Computed values

PET-OMat-S+D3(BJ) (machine-learned potential) gives the (100) surface plane of tetragonal GaInAg2Se4 (I-4) (film thickness 6.0 Å) a surface energy σ of 0.68 J/m².
LDA predicts that rhombohedral ScNaSTe (R3m) has a B0 of 48 GPa.
PET-OMAD-S (machine-learned potential) gives the (11-20) surface plane of rhombohedral ordered AlAs0.25Sb0.75 (R3m) (film thickness 10.7 Å) a surface energy σ of 0.60 J/m².
PBE gives C54 TiGe2 (Fddd) a formation energy of -0.40 eV/atom.
PBEsol predicts that a (10-10) film of TaNb2N3 (about 7 Å thick ({11-20} on the underlying hexagonal axes), with As for the outermost N) has an E_vac − EF of 4.37 eV.
PET-MAD-S 1.6 (machine-learned potential) gives the (11-20) surface plane of trigonal InAg (P3m1) (film thickness 6.5 Å) a surface energy σ of 0.52 J/m².
PBEsol gives the (110) surface of TaNbRu2 (P4/mmm) (8.6 Å film) a surface energy σ of 2.65 J/m².
revPBE gives the (100) surface of HfTiN (Cmmm) (10.4 Å film) a DOS within ~0.2 eV of EF of 0.647 states/eV per atom.